Ge50Se31As13Sn6 glass was studied in r2SCAN+rVV10 (remark: a learned potential made the glass), where its dens. equals 5.109 g cm⁻³, its E-modulus equals 45.2 GPa, its mean coordination equals 3.29, its mean nearest-neighbour bond distance equals 2.517 Å and its E_form equals -0.0347 eV per atom.
amorphous Ta75Ti25 oxide was studied in r2SCAN+rVV10 (remark: a learned potential made the glass), where its dens. equals 6.880 g cm⁻³, its E-modulus equals 97.4 GPa, its mean coordination of the cations equals 5.60, its mean nearest-neighbour bond distance equals 1.949 Å and its E_form equals -3.09 eV per atom.
Within r2SCAN+rVV10, La2O3-HfO2-PbO glass (33.3 mol% La2O3 and 16 mol% PbO, balance HfO2) (remark: a learned potential made the glass) is found to have a dens. of 7.702 g cm⁻³, an E-modulus of 91.4 GPa, a mean coordination of the cations of 6.31, a mean nearest-neighbour bond distance of 2.334 Å and an E_form of -3.51 eV per atom.
amorphous Zr85La15 oxynitride with 30% N was studied in r2SCAN meta-GGA (remark: a learned potential made the glass), where its ε_s equals 25.9.
amorphous Ca70Zr20Fe10 was studied in r2SCAN meta-GGA (remark: a learned potential made the glass), where its dens. equals 2.385 g cm⁻³, its mean coordination equals 12.2, its mean nearest-neighbour bond distance equals 3.660 Å and its E_form equals 0.175 eV per atom.
Within r2SCAN with HSE06's shift, Ge0.1Se0.9 glass (remark: a learned potential made the glass; this method failed a lab check: Tauc gap, between like materials) is found to have a theoretical Tauc-plot optical bandgap of 1.58 eV.
Ge50Te36S14 glass was studied in r2SCAN+rVV10 (remark: a learned potential made the glass), where its dens. equals 5.135 g cm⁻³, its E-modulus equals 31.4 GPa, its mean coordination equals 3.02, its mean nearest-neighbour bond distance equals 2.612 Å and its E_form equals 0.00276 eV per atom.
Si0.35B0.34Al0.31OxNy glass (N/(N+O) = 0.2) was studied in r2SCAN+rVV10 (remark: a learned potential made the glass), where its dens. equals 2.487 g cm⁻³, its E-modulus equals 99.5 GPa, its mean coordination of the cations equals 3.70, its mean nearest-neighbour bond distance equals 1.636 Å and its E_form equals -2.47 eV per atom.
Within r2SCAN+rVV10, B0.4N0.29C0.26H0.05 glass (2.965 g/cc) (remark: a learned potential made the glass) is found to have an E-modulus of 484 GPa, a mean coordination of 3.75, a mean nearest-neighbour bond distance of 1.555 Å, an E_form of -0.271 eV per atom and a pressure (p) of 15 GPa.
Te50Se34Si16 glass was studied in r2SCAN+rVV10 (remark: a learned potential made the glass), where its dens. equals 4.644 g cm⁻³, its E-modulus equals 15.8 GPa, its mean coordination equals 2.39, its mean nearest-neighbour bond distance equals 2.523 Å and its E_form equals -0.108 eV per atom.
Within r2SCAN with HSE06's shift, Se46Ge28Te20As6 glass (remark: a learned potential made the glass) is found to have a n at 1550 nm of 2.953.
Ge0.2As0.3Te0.4Se0.1 glass was studied in r2SCAN with HSE06's shift (remark: a learned potential made the glass), where its n at 1550 nm equals 3.943.
B0.25C0.75 glass (3.028 g/cc) was studied in r2SCAN+rVV10 (remark: a learned potential made the glass), where its E-modulus equals 568 GPa, its mean coordination equals 3.92, its mean nearest-neighbour bond distance equals 1.568 Å, its E_form equals 0.536 eV per atom and its pressure (p) equals 17 GPa.
Within r2SCAN with HSE06's shift, S76Se14Si10 glass (remark: a learned potential made the glass) is found to have a n at 1550 nm of 2.062.
H0.42B0.25N0.21C0.12 glass (1.959 g/cc) was studied in r2SCAN meta-GGA (remark: a learned potential made the glass), where its ε_s equals 5.41.
Within HSE06 hybrid DFT, amorphous Si72Al20Y8 oxynitride with 20% N (remark: a learned potential made the glass) is found to have a theoretical band gap (tail states included) of 5.13 eV.
ZnO-SiO2-WO3-Ga2O3 glass (32.4 mol% SiO2, 21.6 mol% WO3 and 8.1 mol% Ga2O3, balance ZnO) was studied in r2SCAN+rVV10 (remark: a learned potential made the glass), where its dens. equals 4.569 g cm⁻³, its E-modulus equals 55.8 GPa, its mean coordination of the cations equals 4.29, its mean nearest-neighbour bond distance equals 1.827 Å and its E_form equals -2.25 eV per atom.
amorphous Zn41Ge30W18In11 oxide was studied in r2SCAN meta-GGA (remark: a learned potential made the glass), where its ε_s equals 10.7.
amorphous Si77Al18B5 oxynitride with 21% N was studied in r2SCAN+rVV10 (remark: a learned potential made the glass), where its dens. equals 2.502 g cm⁻³, its E-modulus equals 99.5 GPa, its mean coordination of the cations equals 3.94, its mean nearest-neighbour bond distance equals 1.669 Å and its E_form equals -2.49 eV per atom.
Within r2SCAN meta-GGA, Sn0.55In0.45O1.775 glass (remark: a learned potential made the glass) is found to have an ε_s of 15.3.
Within HSE06 hybrid DFT, La2O3-Al2O3-SiO2 glass (34.7 mol% SiO2 and 24 mol% Al2O3, balance La2O3) (remark: a learned potential made the glass) is found to have a theoretical band gap (tail states included) of 5.45 eV.
Within r2SCAN+rVV10, amorphous Si58N29C8H5 at 2.353 g/cm³ (remark: a learned potential made the glass) is found to have an E-modulus of 135 GPa, a mean nearest-neighbour bond distance of 1.977 Å, an E_form of -0.344 eV per atom and a pressure (p) of -4.2 GPa.
Within r2SCAN meta-GGA, amorphous Ti81Ba19 oxide (remark: a learned potential made the glass) is found to have an ε_s of 23.7.
Si0.61Y0.39OxNy glass (N/(N+O) = 0.5) was studied in r2SCAN meta-GGA (remark: a learned potential made the glass), where its ε_s equals 12.2.